Computed values

Task: estimate the HSE result for Br on S's site in 2H-WS2 [P63/mmc] (remark: this method missed its lab check).
Answer: (+/0) CTL above the VBM 1.09 eV and (+/0) CTL below the CBM 0.50 eV

Task: estimate the DD-r2SCAN result for a boron dopant on a carbon site (BC) in 3C-carborundum [F$\bar{4}$3m] (most stable geometry for each charge state) (remark: the spin is unsure; not checked against measurements).
Answer: (+/0) CTL above the VBM 0.32 eV, d(E$_T$ − E$_V$)/dp, +1/0 level 1 meV/GPa and pressure coefficient of the depth of the (+1/0) charge transition level below the conduction band edge -3 meV/GPa

Q: What does HSE06 on r2SCAN geometries give for one excess Ca atom in organosilicate low-k dielectric (SiCOH) with 1/4 of bridges as CH$_2$ (lowest-energy site per supercell, averaged over supercells) (remark: not checked against measurements; the glass is a bond-switching model)?
A: The (2+/0) CTL above the VBM is 3.74 eV.

Q: What does G0W0 from r2SCAN + r2SCAN relaxation energies give for palladium at an interstitial site ($\mathrm{Pd_{i}}$) in HfO$_2$ (hafnium dioxide) [Pca2$_1$] (remark: a lower state may be missing; less sure for a partly filled d or f shell; an unsure finite-size correction; the host's gap may be too narrow; not converged with the cell's size; not checked against measurements)?
A: The (4+/2+) CTL above the VBM is 1.16 eV.

Task: estimate the DD-RSH-CAM + a hydrogenic model with r2SCAN's band mass result for a lead dopant on an indium site (PbIn) in bixbyite indium sesquioxide (Wyckoff 24d, CN = 6 (O), d$_{avg}$ = 2.19 Å) (remark: spin-orbit coupling matters here, and is left out; the host's gap may be too wide; this method missed its lab check).
Answer: (+/0) CTL above the VBM 3.65 eV and (+/0) CTL below the CBM 0.03 eV

Q: What does HSE give for Sn on Mo's site beside a vacancy of S in free-standing monolayer 2H-MoS2 (remark: a charge is only barely stable; such values missed their lab check)?
A: The (-/2-) CTL above the VBM is 2.20 eV, the (-/2-) CTL below the CBM is 0.03 eV and the vacuum-aligned ε(-1/-2) is -4.18 eV.

Task: estimate the r2SCAN with HSE06 band edges result for Sb on Si's site in α-Si3N4 [P31c] (on the 6c site with 4 N neighbours at a mean 1.74 Å) (remark: a charge may not be stable; the host's gap may be too narrow; this method missed its lab check).
Answer: (-/2-) CTL above the VBM 5.47 eV and (-/2-) CTL below the CBM 0.66 eV

Q: What does HSE give for a silver dopant on an aluminum site (AgAl) in wurtzite aluminium nitride (most stable geometry for each charge state) (remark: not checked against measurements)?
A: The (0/-) CTL above the VBM is 1.72 eV, the d(E$_T$ − E$_V$)/dp, 0/-1 level is 6 meV/GPa and the pressure coefficient of the depth of the (0/-1) charge transition level below the conduction band edge is 38 meV/GPa.

Task: estimate the G0W0 from r2SCAN + r2SCAN relaxation energies result for Bi on Al's site in α-Al2O3 [R-3c] (remark: spin-orbit coupling matters here, and is left out; the host's gap may be too narrow; not converged with the cell's size; not checked against measurements).
Answer: (2+/+) CTL above the VBM 2.95 eV, (+/0) CTL above the VBM 3.35 eV, (0/-) CTL above the VBM 7.94 eV and (-/2-) CTL above the VBM 8.07 eV

Task: estimate the HSE result for the hafnium–vacancy complex (HfIn–VO) in InGaZnO$_4$ (indium gallium zinc oxide) [P2/m] (cation-ordered model, In site with 6 nearest-neighbour O averaging 2.19 Å, O site with 1 Ga and 3 In nearest neighbours averaging 2.15 Å, net spin moment 1 μB for charge +2 and 0 μB for charge +1, metastable structure for charge +1) (remark: one charge is never the lowest (negative U); the pair isn't bound at some charges).
Answer: (2+/+) CTL above the VBM 2.57 eV and (2+/+) CTL below the CBM 0.45 eV

Q: What does r2SCAN+rVV10 give for S on Se's site in free-standing monolayer GaSe (remark: such values missed their lab check)?
A: The (0/2-) CTL above the VBM is 3.16 eV, the (0/2-) CTL below the CBM is -0.57 eV and the vacuum-aligned ε(0/-2) is -2.92 eV.

Q: What does r2SCAN with HSE06 band edges give for a silicon dopant on an yttrium site (SiY) in rhombohedral yttrium oxide fluoride [R$\bar{3}$m] (remark: a charge may not be stable; the host's gap may be too narrow; this method missed its lab check)?
A: The (+/-) CTL above the VBM is 5.40 eV and the (+/-) CTL below the CBM is 1.24 eV.

Q: What does G0W0 from r2SCAN + r2SCAN relaxation energies give for gadolinium at a substitutional site (GdSi) in diamond cubic elemental silicon (remark: not converged with the cell's size; a charge may not be stable; not checked against measurements; 4f levels left out)?
A: The (+/0) CTL above the VBM is 0.56 eV and the (0/-) CTL above the VBM is 0.75 eV.

Q: What does DD-RSH-CAM + a hydrogenic model with r2SCAN's band mass give for potassium at an interstitial site ($\mathrm{K_{i}}$) in rock-salt magnesia (remark: a lower state may be missing; the host's gap may be too wide; this method missed its lab check)?
A: The (+/0) CTL above the VBM is 8.47 eV and the (+/0) CTL below the CBM is 0.05 eV.

Task: estimate the HSE result for a carbon dopant on an oxygen site (CO) in monoclinic zirconium oxide [P2$_1$/c] (4e site, 3 Zr + 1 O neighbors, mean distance 2.21 Å) (remark: an unsure finite-size correction; the host's gap may be too narrow).
Answer: (6+/4+) CTL above the VBM 2.61 eV and (6+/4+) CTL below the CBM 2.66 eV

Task: estimate the r²SCAN result for gold at an interstitial site ($\mathrm{Au_{i}}$) in low quartz (silicon dioxide) (most stable geometry for each charge state) (remark: one charge would lose its carrier to a band; not checked against measurements).
Answer: (2+/+) CTL above the VBM -0.04 eV, d(E$_T$ − E$_V$)/dp, +2/+1 level 68 meV/GPa and pressure coefficient of the depth of the (+2/+1) charge transition level below the conduction band edge 25 meV/GPa

Task: estimate the HSE result for a boron dopant on a molybdenum site (BMo) in 2H-molybdenum(IV) selenide (remark: a lower state may be missing; not checked against measurements).
Answer: (0/-) CTL above the VBM 0.53 eV, (0/-) CTL below the CBM 0.88 eV, (-/2-) CTL above the VBM 1.10 eV and (-/2-) CTL below the CBM 0.31 eV

Q: What does r²SCAN give for amorphous TiO$_2$ with one added Ru atom (lowest-energy site per supercell, averaged over supercells) (remark: not checked against measurements; a learned potential made the glass)?
A: The (4+/3+) CTL above the VBM is 1.55 eV and the (3+/2+) CTL above the VBM is 1.96 eV.

Q: What does DD-RSH-CAM give for interstitial Al in tetragonal PbTiO3 [P4mm] (remark: a lower state may be missing; this method missed its lab check)?
A: The (3+/2+) CTL above the VBM is 2.55 eV and the (3+/2+) CTL below the CBM is 1.33 eV.

Task: estimate the DD-PBE0 on r2SCAN geometries result for an extra Al atom in amorphous AlN (mean over cells' lowest sites) (remark: not checked against measurements; a learned potential made the glass; an electronic state is unsure; a charge between them is left out, as it didn't stay on the guest).
Answer: (3+/+) CTL above the VBM 2.21 eV

Q: What does r2SCAN+rVV10 with HSE06 band edges + a polaron self-interaction correction give for a tin dopant on an antimony site (SnSb) in B3 aluminium antimonide (remark: spin-orbit coupling matters here, and is left out; may be too deep; this method missed its lab check)?
A: The (0/-) CTL above the VBM is 0.28 eV and the (0/-) CTL below the CBM is 1.48 eV.

Q: What does HSE give for Zr on Mo's site in free-standing monolayer 2H-MoTe2 (remark: a charge is only barely stable; such values missed their lab check)?
A: The (+/0) CTL above the VBM is 0.00 eV, the (+/0) CTL below the CBM is 1.56 eV and the vacuum-aligned ε(+1/0) is -5.21 eV.

Q: What does r2SCAN+rVV10 on r2SCAN geometries give for Cu interstitial in hydrogenated amorphous silicon carbonitride (a-SiCN:H, 21 at.% H) (lowest-energy site per supercell, averaged over supercells) (remark: not checked against measurements; the glass is a bond-switching model; the guest binds to a flaw of the glass in some cells; charge or spin leaves the guest in some cells)?
A: The (0/-) CTL above the VBM is 1.67 eV.

Task: estimate the r2SCAN+rVV10 with HSE06 band edges result for chromium at an interstitial site ($\mathrm{Cr_{i}}$) in α-germanium monoselenide [Pnma] (remark: a lower state may be missing; less sure for a partly filled d or f shell).
Answer: (2+/+) CTL above the VBM 0.53 eV, (2+/+) CTL below the CBM 0.82 eV, (+/0) CTL above the VBM 0.98 eV and (+/0) CTL below the CBM 0.38 eV

Task: estimate the r2SCAN with HSE06 band edges result for chromium at an interstitial site ($\mathrm{Cr_{i}}$) in cubic boron monoarsenide (remark: a lower state may be missing; less sure for a partly filled d or f shell; a charge may not be stable).
Answer: (2+/+) CTL above the VBM 0.11 eV and (2+/+) CTL below the CBM 1.72 eV

Q: What does r2SCAN with HSE06 band edges + a hydrogenic model with r2SCAN's band mass give for a boron dopant on a silicon site (BSi) in hexagonal moly disilicide (remark: an unsure finite-size correction; this method missed its lab check)?
A: The (0/-) CTL above the VBM is 0.00 eV and the (0/-) CTL below the CBM is 0.54 eV.

Task: estimate the DD-RSH-CAM result for chlorine at an interstitial site ($\mathrm{Cl_{i}}$) in B20 ruthenium monosilicide (remark: an unsure finite-size correction; a lower state may be missing; spin-orbit coupling matters here, and is left out; a less sure level; this method missed its lab check).
Answer: (+/0) CTL above the VBM 0.19 eV and (+/0) CTL below the CBM 0.27 eV

Task: estimate the r2SCAN+rVV10 with HSE06 band edges + a hydrogenic model with r2SCAN's band mass result for a hafnium dopant on a cadmium site (HfCd) in greenockite (cadmium(II) sulfide) (remark: spin-orbit coupling matters here, and is left out; not converged with the cell's size; less sure for a partly filled d or f shell).
Answer: (2+/+) CTL above the VBM 2.11 eV, (2+/+) CTL below the CBM 0.12 eV, (+/0) CTL above the VBM 2.20 eV and (+/0) CTL below the CBM 0.03 eV

Q: What does HSE give for the fluorine–vacancy complex (FO–VGa) in β-gallia (most stable geometry for each charge state) (remark: not checked against measurements)?
A: The (0/-) CTL above the VBM is 1.21 eV, the d(E$_T$ − E$_V$)/dp, 0/-1 level is -14 meV/GPa and the pressure coefficient of the depth of the (0/-1) charge transition level below the conduction band edge is 60 meV/GPa.

Q: What does HSE give for a vacancy of O next to a vacancy of O in wurtzite BeO [P63mc] (in its lowest form at each charge) (remark: not checked against measurements)?
A: The (2+/+) CTL above the VBM is 3.95 eV, the d(E$_T$ − E$_V$)/dp, +2/+1 level is -23 meV/GPa and the pressure coefficient of the depth of the (+2/+1) charge transition level below the conduction band edge is 73 meV/GPa.

Task: estimate the r2SCAN+rVV10 with HSE06 band edges result for tantalum at an interstitial site ($\mathrm{Ta_{i}}$) in ordered In$_{0.75}$Al$_{0.25}$As [P$\bar{4}$3m] (ordered phase of the alloy) (remark: a lower state may be missing; spin-orbit coupling matters here, and is left out; less sure for a partly filled d or f shell; an unsure finite-size correction; a charge may not be stable).
Answer: (4+/3+) CTL above the VBM 0.34 eV and (4+/3+) CTL below the CBM 0.69 eV

Task: estimate the r²SCAN result for O interstitial in amorphous In-Ga-Zn-O (In:Ga:Zn = 5:1:6) (at a site where it rests at charge 0 as a peroxide ion, with O bonded to Ga at 1.88 Å, In at 2.37 Å, and O bonded to Zn at 2.01 Å, Zn at 2.12 Å, In at 2.36 Å) (remark: a learned potential made the glass; not checked against measurements, and a related check on crystals missed; one site in one model; includes a lasting rearrangement of the glass).
Answer: (0/2-) CTL above the VBM 0.34 eV